Within ωB97X-D3(BJ), gaseous c-Si6H12 (name: cyclohexasilane) is found to have a sum of Hirshfeld atomic charges within each SiH2 group of 0.00 e.